Relaxed structures from a DFT study of Na on Zn's site at the Zn core of the 30° Shockley partial in ZnTe (F-43m)

They can include metastable forms and reference structures, such as a clean host or a free molecule. Learned potentials proposed many of the starting structures, and made any amorphous part.

The defect in the dipole's cell (NaTe288Zn287, charge -2, net moment 1 μB), relaxed in r2SCAN:
576
Lattice="23.1802 -21.2111 1.0321 21.8721 21.2111 -1.1864 0 0 17.2967" pbc="T T T"
Te 11.873 10.117 -0.567
Zn 29.397 11.062 -0.538
Te 29.391 13.689 -0.498
Te 16.929 6.583 -0.39
Te 24.46 6.612 -0.358
Zn 19.426 7.468 -0.353
Zn 26.944 7.512 -0.424
Te 19.411 10.121 -0.382
Te 26.911 10.153 -0.44
Zn 14.38 10.997 -0.448
Zn 21.909 11.013 -0.38
Te 14.407 13.661 -0.431
Te 21.921 13.661 -0.353
Zn 16.919 14.535 -0.36
Zn 24.42 14.562 -0.388
Zn 24.534 3.966 -0.275
Te 24.46 17.206 -0.312
Zn 19.492 18.087 -0.258
Te 27.26 -0.447 -0.068
Zn 22.24 0.432 -0.084
Zn 14.734 0.342 -0.002
Zn 29.736 0.481 -0.043
Zn 19.901 -3.099 0.103
Zn 27.438 -3.094 0.145
Te 17.426 -3.985 0.168
Te 32.603 -3.885 0.287
Te 15.006 -7.518 0.351
Zn 32.566 -6.553 0.369
Zn 12.472 -3.082 0.352
Zn 10.016 -6.632 0.585
Te 10 -4.025 0.639
Zn 35.174 -2.987 0.676
Te 40.158 -4.023 0.755
Zn 5.089 -3.089 0.807
Te 42.821 -0.466 0.911
Te 5.182 -0.441 0.928
Te 35.201 -0.377 0.973
Zn 40.349 0.434 0.974
Zn 2.736 0.458 1.028
Te 40.539 3.084 1.188
Zn 5.513 3.975 1.276
Zn 35.583 4.089 1.359
Te 35.675 6.71 1.411
Te 33.159 3.193 1.531
Zn 8.105 7.473 1.482
Te 10.688 2.974 1.564
Zn 30.667 7.575 1.603
Te 30.649 10.202 1.612
Zn 13.171 3.9 1.718
Te 13.15 6.574 1.672
Te 28.199 6.638 1.732
Te 15.648 10.116 1.722
Zn 25.66 11.034 1.73
Zn 28.154 14.582 1.679
Zn 28.256 3.994 1.812
Te 20.703 6.602 1.817
Zn 15.652 7.454 1.758
Zn 23.195 7.489 1.802
Te 23.167 10.136 1.779
Zn 18.151 10.998 1.776
Te 18.174 13.652 1.799
Te 25.66 13.676 1.762
Zn 20.677 14.544 1.815
Te 18.287 3.068 1.876
Te 25.79 3.081 1.895
Zn 20.773 3.951 1.898
Te 20.73 17.194 1.89
Zn 23.235 18.103 1.864
Zn 11.169 0.301 1.98
Te 23.497 -0.457 2.095
Te 31.006 -0.42 2.084
Zn 18.502 0.426 2.092
Zn 25.969 0.435 2.064
Te 16.052 -0.473 2.166
Te 26.152 -18.103 2.283
Zn 21.165 -17.222 2.316
Te 21.171 -3.981 2.274
Te 28.712 -3.988 2.33
Zn 16.167 -3.109 2.335
Zn 23.657 -3.101 2.259
Zn 31.189 -3.024 2.349
Te 21.243 -14.574 2.391
Te 28.753 -14.575 2.403
Zn 23.748 -13.688 2.373
Te 23.769 -11.037 2.396
Zn 26.274 -10.161 2.415
Zn 18.777 -10.144 2.432
Te 18.749 -7.505 2.409
Te 26.261 -7.509 2.378
Zn 21.237 -6.624 2.361
Zn 28.766 -6.636 2.429
Zn 16.292 -13.654 2.479
Te 31.301 -11.064 2.504
Te 16.287 -11.022 2.512
Zn 13.754 -6.65 2.529
Te 13.715 -4.032 2.481
Zn 33.806 -10.173 2.609
Te 33.818 -7.497 2.554
Zn 11.28 -10.151 2.677
Te 11.265 -7.529 2.72
Zn 36.333 -6.641 2.755
Te 36.384 -3.981 2.841
Zn 8.806 -3.101 2.844
Te 6.304 -3.998 2.943
Zn 38.913 -3.135 2.926
Te 8.86 -0.475 3.082
Te 39.087 -0.478 3.124
Zn 36.621 0.417 3.08
Zn 44.077 0.448 3.079
Zn 6.439 0.481 3.085
Te 1.484 -0.453 3.176
Na 33.383 0.842 3.357
Te 6.775 3.11 3.443
Zn 39.302 3.986 3.358
Te 36.814 3.082 3.467
Zn 9.365 3.922 3.638
Zn 31.939 4.117 3.646
Zn 34.418 7.567 3.589
Te 9.351 6.592 3.669
Te 31.917 6.733 3.758
Zn 11.871 7.445 3.815
Te 11.879 10.125 3.76
Zn 29.391 11.074 3.785
Te 29.388 13.699 3.828
Te 14.508 3.049 3.936
Te 16.934 6.592 3.937
Zn 26.941 7.513 3.897
Te 19.413 10.125 3.943
Te 26.91 10.154 3.884
Zn 14.386 10.997 3.875
Zn 21.911 11.014 3.944
Te 14.414 13.658 3.884
Zn 24.421 14.564 3.936
Te 29.512 3.103 3.963
Zn 16.997 3.937 4.021
Zn 24.53 3.967 4.047
Te 24.457 6.613 3.966
Zn 19.431 7.472 3.973
Te 21.922 13.663 3.97
Zn 16.925 14.531 3.963
Te 24.459 17.207 4.009
Zn 29.635 0.436 4.107
Te 22.052 3.076 4.076
Zn 19.501 18.088 4.064
Zn 22.237 0.433 4.243
Te 12.355 -0.498 4.309
Te 19.773 -0.459 4.268
Te 27.185 -0.461 4.268
Zn 14.79 0.422 4.317
Te 24.925 -3.985 4.441
Zn 19.905 -3.101 4.429
Te 22.402 -18.113 4.465
Zn 24.918 -17.217 4.453
Te 24.995 -14.565 4.531
Te 22.494 -7.51 4.528
Zn 24.991 -6.633 4.529
Te 17.434 -3.994 4.497
Zn 27.423 -3.104 4.459
Te 17.507 -14.579 4.625
Zn 20.002 -13.689 4.562
Zn 27.515 -13.693 4.568
Te 20.017 -11.041 4.589
Te 27.538 -11.033 4.583
Zn 22.514 -10.157 4.557
Te 30.059 -7.497 4.607
Zn 17.489 -6.63 4.576
Te 32.57 -3.892 4.578
Zn 12.455 -3.108 4.633
Zn 15.032 -10.155 4.689
Zn 30.057 -10.168 4.66
Te 15.01 -7.527 4.681
Zn 32.564 -6.567 4.687
Te 12.535 -11.016 4.824
Zn 10.02 -6.646 4.905
Te 10.002 -4.033 4.978
Zn 35.111 -3.088 5.006
Te 40.171 -4.027 5.076
Zn 5.09 -3.092 5.125
Te 42.83 -0.466 5.228
Te 5.187 -0.443 5.237
Zn 40.366 0.447 5.279
Zn 2.74 0.458 5.346
Te 35.319 -0.431 5.394
Zn 10.045 0.302 5.405
Te 40.54 3.092 5.502
Zn 5.529 3.97 5.617
Zn 35.639 4.041 5.662
Te 35.664 6.672 5.727
Te 10.585 2.967 5.806
Zn 8.114 7.454 5.841
Te 33.146 3.225 5.887
Zn 30.648 7.594 5.915
Te 30.644 10.216 5.935
Te 13.126 6.521 5.997
Te 15.64 10.099 6.047
Zn 28.145 14.577 6.009
Zn 13.135 3.818 6.052
Zn 28.263 3.988 6.117
Te 20.705 6.602 6.142
Te 28.193 6.635 6.055
Zn 15.627 7.43 6.084
Zn 23.196 7.489 6.127
Te 23.165 10.135 6.104
Zn 18.144 10.989 6.102
Zn 25.657 11.031 6.055
Te 18.172 13.646 6.126
Te 25.654 13.67 6.087
Zn 20.675 14.542 6.139
Te 18.294 3.069 6.207
Te 25.791 3.087 6.219
Zn 20.777 3.953 6.225
Te 20.731 17.194 6.217
Zn 23.238 18.103 6.189
Te 23.482 -0.458 6.43
Te 30.897 -0.447 6.368
Zn 18.506 0.424 6.412
Zn 25.945 0.446 6.407
Te 16.056 -0.467 6.483
Te 26.161 -18.104 6.608
Zn 21.167 -17.219 6.635
Te 21.168 -3.985 6.604
Zn 16.155 -3.107 6.646
Zn 23.653 -3.102 6.587
Te 21.244 -14.572 6.713
Te 28.757 -14.579 6.735
Zn 23.749 -13.685 6.695
Te 23.771 -11.034 6.719
Zn 26.277 -10.156 6.736
Te 18.746 -7.512 6.738
Te 26.266 -7.503 6.701
Zn 21.234 -6.628 6.687
Zn 28.772 -6.627 6.747
Te 28.725 -3.972 6.651
Zn 31.235 -3.078 6.689
Zn 16.284 -13.673 6.802
Te 31.303 -11.076 6.84
Te 16.282 -11.038 6.838
Zn 18.772 -10.152 6.757
Zn 13.751 -6.632 6.844
Te 13.7 -4.014 6.798
Zn 33.223 0.708 6.762
Zn 33.804 -10.176 6.934
Te 33.82 -7.501 6.876
Zn 11.278 -10.142 7.001
Te 11.265 -7.52 7.049
Zn 36.343 -6.669 7.074
Te 36.404 -4.01 7.148
Zn 8.766 -3.064 7.149
Zn 38.932 -3.138 7.243
Te 6.286 -4.009 7.269
Te 39.15 -0.482 7.435
Zn 6.478 0.393 7.406
Zn 44.077 0.448 7.404
Te 1.489 -0.451 7.499
Te 8.871 -0.509 7.541
Zn 36.715 0.45 7.53
Zn 39.33 3.995 7.684
Te 6.76 3.057 7.78
Te 36.844 3.098 7.796
Zn 34.422 7.564 7.904
Zn 9.351 3.791 7.983
Te 9.36 6.511 8.011
Zn 31.914 4.152 8.063
Te 31.911 6.756 8.061
Zn 11.86 7.432 8.133
Te 11.874 10.114 8.081
Zn 29.392 11.07 8.116
Zn 26.94 7.514 8.221
Te 26.909 10.154 8.21
Zn 14.383 10.989 8.199
Te 14.413 13.652 8.213
Te 29.388 13.695 8.154
Te 14.491 3.01 8.264
Te 29.51 3.096 8.282
Zn 16.97 3.924 8.337
Te 16.929 6.583 8.258
Te 24.456 6.615 8.293
Zn 19.426 7.468 8.295
Te 19.411 10.121 8.267
Zn 21.909 11.013 8.268
Te 21.921 13.662 8.295
Zn 16.923 14.53 8.289
Zn 24.419 14.563 8.261
Te 24.459 17.207 8.337
Te 22.054 3.077 8.403
Zn 24.531 3.969 8.372
Zn 19.499 18.087 8.39
Te 12.338 -0.552 8.505
Zn 29.658 0.437 8.533
Te 19.763 -0.457 8.599
Te 27.202 -0.457 8.586
Zn 14.735 0.342 8.647
Zn 22.229 0.434 8.579
Te 22.399 -18.112 8.787
Zn 24.916 -17.217 8.773
Te 17.424 -3.987 8.818
Te 24.934 -3.982 8.764
Zn 19.898 -3.1 8.755
Zn 27.432 -3.101 8.787
Te 17.514 -14.573 8.949
Te 24.993 -14.563 8.854
Zn 20.009 -13.684 8.885
Zn 27.509 -13.686 8.889
Te 20.022 -11.038 8.913
Te 27.537 -11.026 8.906
Zn 22.519 -10.154 8.882
Te 22.499 -7.507 8.853
Te 30.061 -7.485 8.929
Zn 17.485 -6.624 8.9
Zn 24.997 -6.63 8.854
Te 32.597 -3.897 8.906
Zn 30.053 -10.153 8.979
Zn 15.032 -10.149 9.008
Te 15.005 -7.521 9
Zn 32.572 -6.578 9.012
Zn 12.472 -3.081 9.001
Te 12.537 -11.019 9.141
Zn 10.015 -6.63 9.236
Te 9.999 -4.024 9.289
Zn 35.149 -3.126 9.307
Te 40.165 -4.026 9.406
Zn 33.154 0.725 9.409
Zn 5.088 -3.089 9.456
Te 42.833 -0.466 9.561
Te 5.18 -0.441 9.577
Zn 40.368 0.442 9.625
Te 35.456 -0.481 9.669
Zn 2.734 0.458 9.678
Te 40.546 3.09 9.833
Zn 5.513 3.975 9.925
Zn 35.658 4.07 9.97
Te 35.67 6.692 10.048
Zn 8.105 7.472 10.131
Te 10.687 2.974 10.213
Te 33.177 3.24 10.177
Zn 30.66 7.577 10.249
Te 13.15 6.574 10.321
Te 30.648 10.202 10.263
Zn 28.152 14.585 10.331
Zn 13.17 3.9 10.367
Zn 28.258 3.993 10.429
Te 28.197 6.636 10.378
Zn 15.652 7.454 10.407
Te 15.648 10.116 10.373
Te 23.165 10.138 10.428
Zn 18.151 10.998 10.426
Zn 25.658 11.035 10.38
Te 25.659 13.677 10.412
Te 18.286 3.069 10.526
Te 25.793 3.084 10.543
Zn 20.77 3.953 10.548
Te 20.701 6.603 10.467
Zn 23.192 7.491 10.452
Te 18.174 13.652 10.451
Zn 20.677 14.544 10.464
Te 20.73 17.194 10.542
Zn 23.234 18.103 10.514
Zn 11.169 0.301 10.629
Te 31.069 -0.387 10.667
Zn 18.499 0.426 10.748
Zn 25.968 0.442 10.735
Te 16.05 -0.474 10.817
Te 23.499 -0.454 10.756
Te 26.151 -18.103 10.932
Te 21.174 -3.981 10.925
Zn 23.661 -3.099 10.911
Zn 21.174 -17.217 10.962
Te 21.248 -14.569 11.039
Zn 23.753 -13.682 11.021
Te 23.776 -11.029 11.044
Te 26.277 -7.493 11.026
Zn 21.238 -6.624 11.01
Te 28.749 -3.953 10.972
Zn 16.166 -3.11 10.984
Zn 31.251 -3.033 10.993
Te 28.752 -14.575 11.052
Zn 16.293 -13.662 11.125
Zn 18.776 -10.147 11.081
Zn 26.283 -10.148 11.063
Te 18.749 -7.507 11.058
Zn 28.786 -6.614 11.076
Te 13.714 -4.033 11.13
Te 31.301 -11.064 11.153
Te 16.285 -11.029 11.159
Te 33.822 -7.502 11.203
Zn 13.753 -6.652 11.177
Zn 11.28 -10.154 11.323
Zn 33.807 -10.18 11.257
Te 11.265 -7.532 11.368
Zn 36.343 -6.668 11.404
Te 36.396 -4.007 11.486
Zn 8.805 -3.1 11.494
Te 6.303 -3.997 11.594
Zn 38.924 -3.129 11.575
Te 8.859 -0.475 11.731
Zn 6.438 0.482 11.733
Zn 44.077 0.45 11.735
Te 1.484 -0.452 11.827
Te 39.107 -0.468 11.774
Zn 36.66 0.498 11.861
Zn 39.332 4.001 12.012
Te 6.774 3.111 12.091
Te 36.834 3.127 12.122
Zn 34.425 7.557 12.237
Zn 9.364 3.922 12.286
Te 9.351 6.592 12.318
Zn 31.923 4.073 12.373
Te 31.928 6.7 12.383
Te 11.878 10.126 12.411
Zn 29.392 11.071 12.437
Zn 11.871 7.446 12.464
Zn 26.939 7.512 12.545
Te 26.91 10.153 12.532
Zn 14.386 10.996 12.527
Te 14.413 13.658 12.543
Te 29.388 13.696 12.477
Te 14.507 3.049 12.585
Te 29.501 3.114 12.608
Te 16.933 6.593 12.587
Te 24.456 6.615 12.615
Zn 19.43 7.474 12.623
Te 19.412 10.126 12.593
Zn 21.91 11.015 12.594
Te 21.921 13.663 12.62
Zn 16.923 14.535 12.614
Zn 24.42 14.564 12.585
Te 22.053 3.077 12.724
Zn 16.996 3.938 12.67
Zn 24.53 3.97 12.695
Te 24.458 17.208 12.659
Zn 19.498 18.088 12.716
Zn 29.741 0.486 12.812
Te 19.776 -0.458 12.92
Te 27.274 -0.446 12.894
Zn 22.241 0.434 12.902
Te 12.354 -0.499 12.957
Zn 14.787 0.422 12.966
Te 22.401 -18.11 13.116
Zn 24.918 -17.215 13.103
Te 17.435 -3.994 13.145
Te 24.949 -3.971 13.087
Zn 19.906 -3.1 13.079
Zn 27.451 -3.094 13.112
Te 24.996 -14.562 13.18
Zn 20.01 -13.68 13.21
Zn 27.516 -13.69 13.216
Te 20.024 -11.033 13.237
Te 27.54 -11.029 13.231
Zn 22.521 -10.149 13.205
Te 22.505 -7.5 13.176
Zn 17.489 -6.63 13.224
Zn 25.003 -6.621 13.177
Te 32.58 -3.893 13.229
Te 17.514 -14.567 13.275
Zn 15.032 -10.158 13.336
Zn 30.058 -10.164 13.308
Te 15.01 -7.53 13.329
Te 30.062 -7.491 13.256
Zn 32.569 -6.575 13.339
Zn 12.455 -3.109 13.282
Te 12.535 -11.026 13.468
Zn 10.02 -6.648 13.553
Te 10.001 -4.034 13.626
Zn 35.118 -3.12 13.646
Te 40.165 -4.022 13.73
Zn 5.089 -3.09 13.775
Te 42.827 -0.465 13.884
Te 5.187 -0.442 13.886
Te 35.397 -0.458 13.997
Zn 40.363 0.447 13.951
Zn 2.74 0.459 13.996
Zn 10.045 0.302 14.053
Te 40.541 3.094 14.162
Zn 5.528 3.971 14.266
Zn 35.685 4.066 14.334
Te 35.671 6.692 14.383
Te 10.584 2.967 14.455
Zn 8.114 7.456 14.489
Zn 33.191 0.723 14.551
Te 33.172 3.286 14.557
Te 13.125 6.522 14.647
Zn 30.666 7.572 14.559
Te 30.65 10.198 14.577
Zn 13.134 3.819 14.701
Te 28.198 6.638 14.7
Zn 15.627 7.432 14.734
Te 15.639 10.101 14.699
Zn 25.657 11.03 14.704
Te 25.654 13.669 14.735
Zn 28.145 14.576 14.657
Zn 28.251 3.996 14.778
Te 20.705 6.603 14.79
Zn 23.196 7.489 14.777
Te 23.165 10.135 14.752
Zn 18.143 10.991 14.751
Te 18.17 13.648 14.775
Zn 20.673 14.543 14.789
Zn 23.236 18.103 14.839
Te 18.294 3.069 14.854
Te 25.79 3.08 14.863
Zn 20.778 3.954 14.873
Te 20.729 17.194 14.866
Zn 26 0.438 15.048
Te 16.055 -0.467 15.131
Te 23.52 -0.452 15.071
Te 30.966 -0.437 15.05
Zn 18.504 0.425 15.061
Te 21.177 -3.979 15.249
Zn 23.664 -3.097 15.233
Te 26.16 -18.103 15.257
Zn 21.168 -17.217 15.288
Zn 23.751 -13.681 15.344
Te 26.273 -7.494 15.349
Zn 21.24 -6.623 15.334
Te 28.746 -3.958 15.304
Zn 16.154 -3.107 15.294
Te 21.247 -14.569 15.363
Te 28.757 -14.578 15.383
Te 23.775 -11.029 15.367
Zn 18.777 -10.146 15.406
Zn 26.28 -10.149 15.386
Te 18.751 -7.506 15.385
Zn 28.781 -6.617 15.401
Te 13.7 -4.015 15.445
Zn 31.273 -3.099 15.372
Zn 16.294 -13.662 15.456
Te 31.303 -11.074 15.488
Te 16.287 -11.029 15.487
Te 33.816 -7.495 15.531
Zn 13.751 -6.633 15.491
Zn 33.803 -10.171 15.584
Zn 11.279 -10.147 15.647
Te 11.265 -7.525 15.695
Zn 36.336 -6.653 15.73
Te 36.386 -3.996 15.814
Zn 8.766 -3.064 15.797
Te 6.286 -4.01 15.917
Zn 38.913 -3.127 15.895
Te 1.488 -0.451 16.149
Te 39.106 -0.471 16.091
Zn 6.479 0.393 16.054
Zn 44.076 0.447 16.058
Te 8.872 -0.51 16.189
Zn 36.653 0.451 16.27
Zn 39.314 3.997 16.343
Te 6.76 3.058 16.428
Te 36.833 3.113 16.478
Zn 9.351 3.792 16.631
Zn 34.422 7.568 16.569
Te 9.36 6.513 16.659
Te 31.917 6.739 16.71
Zn 31.904 4.126 16.78
Zn 11.859 7.435 16.781
Te 14.492 3.01 16.912
Te 29.493 3.111 16.939
Te 22.056 3.076 17.048
Zn 16.97 3.924 16.985
Te 12.338 -0.552 17.153
Te 19.771 -0.455 17.24
Te 22.399 -18.113 17.438
Zn 24.915 -17.217 17.422
Te 24.939 -3.976 17.41
Te 24.992 -14.564 17.502
Zn 20.009 -13.682 17.535
Zn 27.509 -13.687 17.537
Zn 22.52 -10.152 17.53
Te 22.501 -7.504 17.5
Zn 17.487 -6.622 17.548
Zn 24.999 -6.625 17.502
Te 17.516 -14.569 17.602
Te 20.023 -11.035 17.562
Te 27.537 -11.027 17.554
Zn 30.053 -10.152 17.627
Te 30.061 -7.486 17.58
Zn 15.031 -10.147 17.659
Te 12.536 -11.015 17.79
